{"formula": "wurtzite BeO", "sg": "P6_3mc", "case": "gallium-for-beryllium substitution (Ga_{Be}), charge -1, no free-carrier scattering, averaged over directions", "xc": "HSE06 (partly with r²SCAN force constants) + T-matrix and Boltzmann transport", "remark": "the same calculation in r2SCAN missed its lab check on dopants that give free carriers; the defect's scattering is probably a little low", "number density of defects degrading the 300 K lattice thermal conductivity by 10% [per cm³]": 3.3e+18, "number density of defects degrading the 300 K lattice thermal conductivity by 50% [per cm³]": 3.8e+19}
{"formula": "cubic BN", "case": "lanthanum-for-boron substitution (La_{B}), charge +2, no free-carrier scattering", "xc": "r²SCAN + T-matrix and Boltzmann transport", "remark": "this method missed its lab check on dopants that give free carriers; the defect's scattering is probably a little low", "number density of defects degrading the 300 K lattice thermal conductivity by 10% [per cm³]": 2e+18, "number density of defects degrading the 300 K lattice thermal conductivity by 50% [per cm³]": 3.5e+19}
{"formula": "ZnInGaO4", "sg": "R3m", "case": "vanadium-for-zinc substitution, ordered model, charge +1, 2 unpaired electrons, no free-carrier scattering, averaged over directions", "xc": "r²SCAN + T-matrix and Boltzmann transport", "remark": "this method missed its lab check on dopants that give free carriers; the defect's scattering is probably a little low; leaves out scattering by the defect's spin or reorientation; the real, disordered material conducts heat much less well", "number density of defects degrading the 300 K lattice thermal conductivity by 10% [per cm³]": 2.3e+20}